Computed values

DFT-r2SCAN predicts that BaSrO4 in Cmmm (+1% biaxial strain in the (100) plane) has a maximum distance from Sr to its first-shell neighbors of 2.739 Å and a strain perpendicular to the (100) plane of -0.524 %.
DFT-r2SCAN gives SrLi2GeS2Se2 in C2 (-2% biaxial strain in the (001) plane) a maximum distance from Sr to its first-shell neighbors of 3.349 Å and a strain perpendicular to the (001) plane of 1.486 %.
DFT-r2SCAN predicts that Sr2TaNO3 in No. 63 (under biaxial strain of -3.6% in the (010) plane) has a maximum distance from Sr to its first-shell neighbors of 2.766 Å and a strain perpendicular to the (010) plane of 2.905 %.
DFT-r2SCAN predicts that SrAl2O4 in C2 (-1.5% biaxial strain in the (010) plane) has a maximum distance from Sr to its first-shell neighbors of 2.661 Å and a strain perpendicular to the (010) plane of 1.284 %.
DFT-r2SCAN gives SrInClBr2 in P21/m (+1.2% biaxial strain in the (001) plane) a maximum distance from Sr to its first-shell neighbors of 3.180 Å and a strain perpendicular to the (001) plane of -1.258 %.
DFT-r2SCAN predicts that SrO3 in No. 41 (under 15 GPa) has a maximum distance from Sr to its first-shell neighbors of 3.288 Å and a dilatation ΔV/V of -15.25 %.
DFT-HSE06 gives SrN6 in Fddd (at 2.5 GPa) a maximum distance from Sr to its first-shell neighbors of 2.692 Å and a dilatation ΔV/V of -5.939 %.
DFT-r2SCAN predicts that SrCa5O6 in No. 12 (under biaxial strain of -1% in the (001) plane) has a maximum distance from Sr to its first-shell neighbors of 2.489 Å and a strain perpendicular to the (001) plane of 0.596 %.
DFT-r2SCAN predicts that SrSc2O4 in No. 40 (under biaxial strain of +0.5% in the (010) plane) has a maximum distance from Sr to its first-shell neighbors of 2.754 Å and a strain perpendicular to the (010) plane of -0.491 %.
DFT-PBEsol predicts that SrZn2O3 in No. 71 (under biaxial strain of -1.5% in the (001) plane) has a maximum distance from Sr to its first-shell neighbors of 2.652 Å and a strain perpendicular to the (001) plane of 1.252 %.
DFT-PBEsol predicts that SrCu2O3 in No. 59 has a maximum distance from Sr to its first-shell neighbors of 2.624 Å.
DFT-r2SCAN gives ordered SrZr0.5Ti0.5O3 in No. 12 (under biaxial strain of +1.6% in the (001) plane) a maximum distance from Sr to its first-shell neighbors of 2.690 Å and a strain perpendicular to the (001) plane of -1.124 %.
DFT-r2SCAN predicts that SrIn2O4 in Pnma (+1.6% biaxial strain in the (001) plane) has a maximum distance from Sr to its first-shell neighbors of 2.799 Å and a strain perpendicular to the (001) plane of -1.344 %.
DFT-r2SCAN gives SrHfO3 in No. 63 (under biaxial strain of +1% in the (001) plane) a maximum distance from Sr to its first-shell neighbors of 2.781 Å and a strain perpendicular to the (001) plane of -0.753 %.
DFT-r2SCAN gives SrH2PbO2BrCl in No. 8 (uniaxial strain ε = +3% along [100]) a maximum distance from Sr to its first-shell neighbors of 2.557 Å and an average transverse strain of -0.703 %.
DFT-r2SCAN gives SrSn4Se5 in No. 71 a maximum distance from Sr to its first-shell neighbors of 3.104 Å.
DFT-r2SCAN predicts that SrAl4O7 in No. 15 (under biaxial strain of +1% in the (001) plane) has a maximum distance from Sr to its first-shell neighbors of 2.788 Å and a strain perpendicular to the (001) plane of -0.642 %.
DFT-HSE06 gives Sr2Li2HfSe5 in No. 12 (under biaxial strain of -0.5% in the (001) plane) a maximum distance from Sr to its first-shell neighbors of 3.328 Å and a strain perpendicular to the (001) plane of 0.408 %.
DFT-r2SCAN gives SrPb5Te6 in C2/m (+4.5% biaxial strain in the (010) plane) a maximum distance from Sr to its first-shell neighbors of 3.475 Å and a strain perpendicular to the (010) plane of -3.011 %.
DFT-HSE06 predicts that SrO2 in Immm (at 7.5 GPa) has a maximum distance from Sr to its first-shell neighbors of 2.511 Å and a dilatation ΔV/V of -7.547 %.
DFT-r2SCAN gives Sr4ZrPb3O12 in No. 2 a maximum distance from Sr to its first-shell neighbors of 2.965 Å.
DFT-r2SCAN gives SrZrO3 in Pnma a maximum distance from Sr to its first-shell neighbors of 2.905 Å.
DFT-r2SCAN gives ordered Sr0.5Ca0.5O2 in No. 5 (under biaxial strain of +3% in the (001) plane) a maximum distance from Sr to its first-shell neighbors of 2.575 Å and a strain perpendicular to the (001) plane of -2.743 %.
DFT-r2SCAN predicts that Ba3Sr4O7 in No. 71 (uniaxial strain ε = -2.4% along [001]) has a maximum distance from Sr to its first-shell neighbors of 2.693 Å and an average transverse strain of 0.644 %.
DFT-r2SCAN gives BaSrScNbO6 in Cm (+1% biaxial strain in the (001) plane) a maximum distance from Sr to its first-shell neighbors of 3.132 Å and a strain perpendicular to the (001) plane of -0.667 %.
DFT-r2SCAN predicts that Sr2MgAlIn2 in No. 8 (uniaxial strain ε = +1.5% along [010]) has a maximum distance from Sr to its first-shell neighbors of 4.318 Å and an average transverse strain of -0.371 %.
DFT-r2SCAN gives ordered Ba0.25Sr0.5Ca0.25Se in No. 65 (under biaxial strain of -0.75% in the (010) plane) a maximum distance from Sr to its first-shell neighbors of 3.154 Å and a strain perpendicular to the (010) plane of 0.251 %.